Simulation summary

Pu2 S6 U1 (space group Immm, orthorhombic); DFT (r2SCAN); formation energy -1.83 eV/atom
burpalite (Na₂CaZrSi₂O₇F₂); DFT (r2SCAN); formation energy -3.25 eV/atom
Co1 Mg2 Si2 (space group C2/m, monoclinic); DFT (r2SCAN); formation energy -0.24 eV/atom
CaY2Se2S2 (space group P2/m); r2SCAN+rVV10; formation energy -2.31 eV/atom
Ba2 Ga1 Rh1 (space group R3m, rhombohedral); r2SCAN+rVV10; formation energy -0.46 eV/atom
Ge1 Ni2 Zr1 (space group P6₃/mmc, hexagonal); DFT (r2SCAN); formation energy -0.64 eV/atom
Ag2 Cd1 F6 Pb1 (space group P2₁/c, monoclinic); DFT (r2SCAN); formation energy -1.93 eV/atom
Cu1 Li1 S2 Se1 Zr1 (space group Cmcm, orthorhombic); DFT (r2SCAN); formation energy -1.31 eV/atom
Ba4 In3 Sn1 (space group Pmm2, orthorhombic); DFT (r2SCAN); formation energy -0.63 eV/atom
lithium hexathiohypodiphosphate (space group P3̄m1, trigonal); DFT (r2SCAN); formation energy -1.02 eV/atom
In3 La1 Zn1 (space group I4̄m2, tetragonal); DFT (r2SCAN); formation energy -0.40 eV/atom
Cu2 Ga2 La1 Y1 (space group P3̄m1, trigonal); DFT (r2SCAN); formation energy -0.53 eV/atom
Al1 Pd24 Y8 (space group Pm3̄m, cubic); DFT (r2SCAN); formation energy -0.92 eV/atom
ScCo3Ru3P4 (space group P-6m2); DFT (r2SCAN); formation energy -0.75 eV/atom
SrRh4Sb12 (space group Im-3); DFT (r2SCAN); formation energy -0.50 eV/atom
Al1 F5 Ge1 (space group Immm, orthorhombic); DFT (r2SCAN); formation energy -3.02 eV/atom
F6 K1 Pd1 (space group R3̄m, rhombohedral); DFT (r2SCAN); formation energy -1.78 eV/atom
F8 Hg1 K6 (space group R3̄, rhombohedral); DFT (r2SCAN); formation energy -2.65 eV/atom
ordered Cs₁.₅K₀.₅CdPb (space group Pm, monoclinic); DFT (r2SCAN); formation energy -0.28 eV/atom
YMnCoB2 (space group I-4m2); DFT (r2SCAN); formation energy -0.43 eV/atom
Cu8 Mg3 Y1 (space group R3m, rhombohedral); DFT (r2SCAN); formation energy -0.16 eV/atom
Rb2Sb2Te3S (space group P1); r2SCAN+rVV10; formation energy -0.64 eV/atom
Ba3 Ga1 Mg1 (space group Cmcm, orthorhombic); r2SCAN+rVV10; formation energy -0.19 eV/atom
Na1 Np1 O4 Rb1 (space group I4mm, tetragonal); DFT (r2SCAN); formation energy -2.63 eV/atom
Br8 Cd1 K1 Pu2 (space group P2/m, monoclinic); r2SCAN+rVV10; formation energy -1.67 eV/atom
Cl18 Cs2 Eu1 Ta6 (space group R3̄, rhombohedral); r2SCAN+rVV10; formation energy -1.87 eV/atom
Ge1 K1 Se4 Yb1 (space group P2₁, monoclinic); r2SCAN+rVV10; formation energy -1.19 eV/atom
C3 Se2 Y6 (space group C2/m, monoclinic); DFT (r2SCAN); formation energy -1.14 eV/atom
Co4 Ir5 (space group Immm, orthorhombic); DFT (r2SCAN); formation energy 0.07 eV/atom
Br6 Hg1 In2 Pa1 (space group C2, monoclinic); r2SCAN+rVV10; formation energy -1.12 eV/atom
Fe1 Sc8 Sn2 (space group Immm, orthorhombic); DFT (r2SCAN); formation energy -0.33 eV/atom
Y6Ni2Pd (space group Immm); DFT (r2SCAN); formation energy -0.36 eV/atom